Computed values

formula & symmetry & system & method & remark & result \\
\hline
(10-10)-oriented Mn$_3$Ir surface & P6$_3$/mmc & film 13.4 angstroms in thickness & PBEsol & doubtful & density of electronic states g(E) within roughly 0.2 eV on either side of the Fermi level 1.031 states/eV per atom \\
C54 TiSi2 & Fddd & (001) surface, 12.7 Å film & r2SCAN & - & density of electronic states g(E) within roughly 0.2 eV on either side of the Fermi level 0.530 states/eV per atom \\
(010)-oriented TiAs$_2$ surface & Pnnm & film 9.8 angstroms in thickness & r2SCAN & - & density of electronic states g(E) within roughly 0.2 eV on either side of the Fermi level 0.671 states/eV per atom \\
(11-20)-oriented delafossite PtCoO$_2$ surface & - & film 5.7 angstroms in thickness & rev-vdW-DF2 & - & density of electronic states g(E) within roughly 0.2 eV on either side of the Fermi level 0.627 states/eV per atom \\
(11-20)-oriented Ga$_2$GeTe surface & R3m & film 6.2 angstroms in thickness & PBE & doubtful & density of electronic states g(E) within roughly 0.2 eV on either side of the Fermi level 0.122 states/eV per atom \\
Zr3TiN2 & Amm2 & (010) surface, 7.7 Å film & LDA & - & density of electronic states g(E) within roughly 0.2 eV on either side of the Fermi level 0.929 states/eV per atom \\
(100)-oriented Ta$_3$B$_2$ surface & P4/mbm & film 12.4 angstroms in thickness & r2SCAN & - & density of electronic states g(E) within roughly 0.2 eV on either side of the Fermi level 0.434 states/eV per atom \\
(11-20)-oriented rhombohedral Bi surface & R-3m & film 13.7 angstroms in thickness & LDA & - & density of electronic states g(E) within roughly 0.2 eV on either side of the Fermi level 0.321 states/eV per atom \\
NbSn$_2$S$_4$Se$_2$ & Cm & isolated sheet, 1L nanosheet & LDA & - & density of electronic states g(E) within roughly 0.2 eV on either side of the Fermi level 0.205 states/eV per atom \\
CaN2 & - & (100) film, about 9 Å thick, with Sr for the outermost Ca & PBE+D3 & - & density of electronic states g(E) within roughly 0.2 eV on either side of the Fermi level 0.625 states/eV per atom \\
(001)-oriented bcc In surface & - & film 13.3 angstroms in thickness & r2SCAN & - & density of electronic states g(E) within roughly 0.2 eV on either side of the Fermi level 0.602 states/eV per atom \\
PdNiGe2 & - & (100) film, about 9 Å thick (on the ordered crystal's own axes), with Pt for the outermost Ni & r2SCAN & - & density of electronic states g(E) within roughly 0.2 eV on either side of the Fermi level 0.408 states/eV per atom \\
D019 Ni$_3$Sn & - & - & LDA & doubtful & density of electronic states g(E) within roughly 0.2 eV on either side of the Fermi level 0.596 states/eV per atom \\
Pt$_2$GeSi & Pmn2$_1$ & - & PW91 & - & density of electronic states g(E) within roughly 0.2 eV on either side of the Fermi level 0.235 states/eV per atom \\
PtPdSi & C2/m & - & optB88-vdW & - & density of electronic states g(E) within roughly 0.2 eV on either side of the Fermi level 0.324 states/eV per atom \\
IrNiGeSi & Pmn21 & (100) surface, 7.1 Å film & WC & - & density of electronic states g(E) within roughly 0.2 eV on either side of the Fermi level 0.540 states/eV per atom \\
(010)-oriented Ca$_2$AgSi surface & Amm2 & film 5.9 angstroms in thickness & PBE & - & density of electronic states g(E) within roughly 0.2 eV on either side of the Fermi level 0.711 states/eV per atom \\
(0001)-oriented PtAu$_2$Cu$_9$ surface & P-3m1 & film 12.8 angstroms in thickness & PBEsol & doubtful & density of electronic states g(E) within roughly 0.2 eV on either side of the Fermi level 0.283 states/eV per atom \\
Li & Im-3m & - & PBE+D3(BJ) & - & density of electronic states g(E) within roughly 0.2 eV on either side of the Fermi level 0.455 states/eV per atom; mean magnitude of the group velocity on the Fermi surface 8.669 10⁵ m/s \\
MoTe2 & P21/m & sheet, 1 layer & PBE+D3(BJ) & - & density of electronic states g(E) within roughly 0.2 eV on either side of the Fermi level 0.259 states/eV per atom \\
tistarite (Ti$_2$O$_3$) & - & (10-11)-oriented surface, film 8.3 angstroms in thickness & PBEsol & - & density of electronic states g(E) within roughly 0.2 eV on either side of the Fermi level 0.446 states/eV per atom \\
Au5CuSn6 & P-3m1 & (10-10) surface, 7.5 Å film & vdW-DF-C09 & - & density of electronic states g(E) within roughly 0.2 eV on either side of the Fermi level 0.553 states/eV per atom \\
FeSe & P4/nmm & isolated sheet, layer count 2 & LDA & doubtful & density of electronic states g(E) within roughly 0.2 eV on either side of the Fermi level 0.733 states/eV per atom \\
MnVSi$_2$ & P2$_1$ & - & PBE & - & density of electronic states g(E) within roughly 0.2 eV on either side of the Fermi level 0.753 states/eV per atom; electron spin polarization in an energy window around E$_F$ 4.72 %; largest local magnetic moment (spin contribution) 0.834 Bohr magnetons \\
(11-20)-oriented ZrNbC$_2$ surface & R-3m & film 9.6 angstroms in thickness & PBE & - & density of electronic states g(E) within roughly 0.2 eV on either side of the Fermi level 0.368 states/eV per atom \\
(11-20)-oriented CoCu surface & P-6m2 & film 8.6 angstroms in thickness & PBEsol & - & density of electronic states g(E) within roughly 0.2 eV on either side of the Fermi level 1.096 states/eV per atom; electron spin polarization in an energy window around E$_F$ -66.06 %; largest local magnetic moment (spin contribution) 1.851 Bohr magnetons \\
LiSn$_2$As$_2$ & - & (11-20) surface slab, roughly 8 angstroms thick & r2SCAN & - & density of electronic states g(E) within roughly 0.2 eV on either side of the Fermi level 0.251 states/eV per atom \\
(110)-oriented body-centered cubic Au surface & - & film 4.6 angstroms in thickness & PBEsol & - & density of electronic states g(E) within roughly 0.2 eV on either side of the Fermi level 0.317 states/eV per atom \\
(11-20)-oriented CoNi surface & R-3m & film 4.9 angstroms in thickness & r2SCAN+rVV10 & - & density of electronic states g(E) within roughly 0.2 eV on either side of the Fermi level 1.043 states/eV per atom; largest local magnetic moment (spin contribution) 2.058 Bohr magnetons \\
(010)-oriented PtPd$_3$Ni$_2$Si$_3$ surface & Amm2 & film 10.6 angstroms in thickness & LDA & - & density of electronic states g(E) within roughly 0.2 eV on either side of the Fermi level 0.319 states/eV per atom \\
TaAsCl & R3m & sheet, 1 layer & rev-vdW-DF2 & - & density of electronic states g(E) within roughly 0.2 eV on either side of the Fermi level 0.503 states/eV per atom \\
(100)-oriented RuNi surface & C2/m & film 4.2 angstroms in thickness & PBE & - & density of electronic states g(E) within roughly 0.2 eV on either side of the Fermi level 1.779 states/eV per atom \\